First-principles data

crystal, case, method, remark, mean energy of the majority-spin W d level in the conduction band (above the valence band edge) [eV], bottom of the majority-spin W d level in the conduction band (above the valence band edge) [eV], top of the majority-spin W d level in the conduction band (above the valence band edge) [eV], filling of the majority-spin W d level in the conduction band [%], share on W of the majority-spin W d level in the conduction band [%]
InGaZnO4 in the R3m structure with 11.1% W occupancy of the In positions (dopant density 1.4×10²¹ cm⁻³), "periodically doped crystal, Ga and Zn segregated by layer, neutral dopants in a C_s configuration, cell held at the pristine r2SCAN size and shape, no spin-orbit interaction", LAK on r2SCAN geometries, "not checked against measurements; dopant states pin the Fermi level, so the carrier count is an estimate", 2.61, 2.35, 2.92, 91, 74